{"compound": "a-Ga2O3-ZnO (39.9 mol% Ga2O3, balance ZnO)", "method": "r2SCAN+rVV10", "remark": "a learned potential made the glass", "material density [g/cc]": 5.294, "E-modulus [GPa]": 100, "average cation CN": 4.29, "avg. bond length [Å]": 1.921, "formation energy per atom [eV atom⁻¹]": -1.83}
{"compound": "a-Ta2O5-TiO2 (42.9 mol% Ta2O5, balance TiO2)", "method": "r2SCAN+rVV10", "remark": "a learned potential made the glass", "material density [g/cc]": 6.531, "E-modulus [GPa]": 110, "average cation CN": 5.76, "avg. bond length [Å]": 1.963, "formation energy per atom [eV atom⁻¹]": -3.13}
{"compound": "amorphous Al2O3/Y2O3-doped HfO2 (12.4 mol% Al2O3 and 5.9 mol% Y2O3)", "method": "r2SCAN+rVV10", "remark": "a learned potential made the glass", "material density [g/cc]": 7.979, "E-modulus [GPa]": 144, "average cation CN": 6.00, "avg. bond length [Å]": 2.080, "formation energy per atom [eV atom⁻¹]": -3.65}
{"compound": "amorphous Hf86Y14 oxynitride with 22% N", "method": "r2SCAN+rVV10", "remark": "a learned potential made the glass", "material density [g/cc]": 9.256, "E-modulus [GPa]": 160, "average cation CN": 6.22, "avg. bond length [Å]": 2.153, "formation energy per atom [eV atom⁻¹]": -3.28}
{"compound": "a-La0.66Al0.34OxNy (N/(N+O) = 0.16)", "method": "r2SCAN+rVV10", "remark": "a learned potential made the glass", "material density [g/cc]": 5.494, "E-modulus [GPa]": 91.3, "average cation CN": 5.64, "avg. bond length [Å]": 2.324, "formation energy per atom [eV atom⁻¹]": -3.19}
{"compound": "a-Sb40Se31Te29", "method": "r2SCAN+rVV10", "remark": "a learned potential made the glass", "material density [g/cc]": 5.550, "E-modulus [GPa]": 20.6, "average atomic coordination": 2.62, "avg. bond length [Å]": 2.775, "formation energy per atom [eV atom⁻¹]": -0.0984}
{"compound": "a-In2O3-SnO2-ZrO2-ZnO (25.6 mol% SnO2, 15 mol% ZrO2 and 9 mol% ZnO, balance In2O3)", "method": "r2SCAN+rVV10", "remark": "a learned potential made the glass", "material density [g/cc]": 6.634, "E-modulus [GPa]": 112, "average cation CN": 5.71, "avg. bond length [Å]": 2.135, "formation energy per atom [eV atom⁻¹]": -1.97}
{"compound": "a-Si0.5Ca0.26Y0.24OxNy (N/(N+O) = 0.47)", "method": "r2SCAN+rVV10", "remark": "a learned potential made the glass", "material density [g/cc]": 3.544, "E-modulus [GPa]": 119, "average cation CN": 4.98, "avg. bond length [Å]": 2.109, "formation energy per atom [eV atom⁻¹]": -2.39}
{"compound": "a-HfO2-GeO2-Nb2O5-SiO2 (29.3 mol% GeO2, 8.7 mol% Nb2O5 and 7.6 mol% SiO2, balance HfO2)", "method": "r2SCAN+rVV10", "remark": "a learned potential made the glass", "material density [g/cc]": 6.486, "E-modulus [GPa]": 91.8, "average cation CN": 5.48, "avg. bond length [Å]": 1.987, "formation energy per atom [eV atom⁻¹]": -2.97}
{"compound": "amorphous Si39Sb19Se31Te11", "method": "r2SCAN+rVV10", "remark": "a learned potential made the glass", "material density [g/cc]": 4.143, "E-modulus [GPa]": 30.5, "average atomic coordination": 2.99, "avg. bond length [Å]": 2.474, "formation energy per atom [eV atom⁻¹]": -0.0987}
{"compound": "amorphous La2O3-doped TeO2 (15.6 mol% La2O3)", "method": "r2SCAN+rVV10", "remark": "a learned potential made the glass", "material density [g/cc]": 5.547, "E-modulus [GPa]": 42.2, "average cation CN": 4.76, "avg. bond length [Å]": 2.184, "formation energy per atom [eV atom⁻¹]": -1.81}
{"compound": "amorphous Ge40Sb11Se49", "method": "r2SCAN+rVV10", "remark": "a learned potential made the glass", "material density [g/cc]": 4.887, "E-modulus [GPa]": 28.1, "average atomic coordination": 2.92, "avg. bond length [Å]": 2.514, "formation energy per atom [eV atom⁻¹]": -0.113}
{"compound": "amorphous Si52B35Al13 oxide", "method": "r2SCAN+rVV10", "remark": "a learned potential made the glass", "material density [g/cc]": 2.144, "E-modulus [GPa]": 53.1, "average cation CN": 3.66, "avg. bond length [Å]": 1.565, "formation energy per atom [eV atom⁻¹]": -2.83}
{"compound": "a-In2O3-ZnO-HfO2 (41.8 mol% ZnO and 9 mol% HfO2, balance In2O3)", "method": "r2SCAN+rVV10", "remark": "a learned potential made the glass", "material density [g/cc]": 6.840, "E-modulus [GPa]": 108, "average cation CN": 5.32, "avg. bond length [Å]": 2.119, "formation energy per atom [eV atom⁻¹]": -1.86}
{"compound": "a-In0.1Se0.9", "method": "r2SCAN+rVV10", "remark": "a learned potential made the glass", "material density [g/cc]": 4.566, "E-modulus [GPa]": 16.8, "avg. bond length [Å]": 2.473, "formation energy per atom [eV atom⁻¹]": -0.0556}
{"compound": "amorphous Zr89Al11 oxynitride with 12% N", "method": "r2SCAN+rVV10", "remark": "a learned potential made the glass", "material density [g/cc]": 5.350, "E-modulus [GPa]": 145, "average cation CN": 6.22, "avg. bond length [Å]": 2.116, "formation energy per atom [eV atom⁻¹]": -3.35}
{"compound": "amorphous P2O5/GeO2-doped SiO2 (10.5 mol% P2O5 and 7.7 mol% GeO2)", "method": "r2SCAN+rVV10", "remark": "a learned potential made the glass", "material density [g/cc]": 2.351, "E-modulus [GPa]": 57.9, "average cation CN": 4.05, "avg. bond length [Å]": 1.620, "formation energy per atom [eV atom⁻¹]": -2.73}
{"compound": "a-ZnO-Ga2O3 (32.5 mol% Ga2O3, balance ZnO)", "method": "r2SCAN+rVV10", "remark": "a learned potential made the glass", "material density [g/cc]": 5.315, "E-modulus [GPa]": 92.6, "average cation CN": 4.31, "avg. bond length [Å]": 1.929, "formation energy per atom [eV atom⁻¹]": -1.80}
{"compound": "a-In0.88Si0.06Zn0.06O1.5", "method": "r2SCAN+rVV10", "remark": "a learned potential made the glass", "material density [g/cc]": 6.580, "E-modulus [GPa]": 115, "average cation CN": 5.44, "avg. bond length [Å]": 2.129, "formation energy per atom [eV atom⁻¹]": -1.86}
{"compound": "a-As31Ge17Se29Te23", "method": "r2SCAN+rVV10", "remark": "a learned potential made the glass", "material density [g/cc]": 4.758, "E-modulus [GPa]": 18.4, "average atomic coordination": 2.65, "avg. bond length [Å]": 2.505, "formation energy per atom [eV atom⁻¹]": -0.0138}
{"compound": "a-Hf0.41Zr0.35Si0.24O2", "method": "r2SCAN+rVV10", "remark": "a learned potential made the glass", "material density [g/cc]": 6.335, "E-modulus [GPa]": 124, "average cation CN": 5.80, "avg. bond length [Å]": 2.037, "formation energy per atom [eV atom⁻¹]": -3.50}
{"compound": "a-La0.55Si0.45OxNy (N/(N+O) = 0.22)", "method": "r2SCAN+rVV10", "remark": "a learned potential made the glass", "material density [g/cc]": 5.027, "E-modulus [GPa]": 88.1, "average cation CN": 5.66, "avg. bond length [Å]": 2.252, "formation energy per atom [eV atom⁻¹]": -3.00}
{"compound": "a-ZrO2-HfO2-TiO2-La2O3 (29.5 mol% HfO2, 20.8 mol% TiO2 and 9.3 mol% La2O3, balance ZrO2)", "method": "r2SCAN+rVV10", "remark": "a learned potential made the glass", "material density [g/cc]": 6.454, "E-modulus [GPa]": 126, "average cation CN": 6.54, "avg. bond length [Å]": 2.169, "formation energy per atom [eV atom⁻¹]": -3.65}
{"compound": "a-Al0.77B0.23OxNy (N/(N+O) = 0.2)", "method": "r2SCAN+rVV10", "remark": "a learned potential made the glass", "material density [g/cc]": 2.902, "E-modulus [GPa]": 151, "average cation CN": 4.15, "avg. bond length [Å]": 1.763, "formation energy per atom [eV atom⁻¹]": -2.65}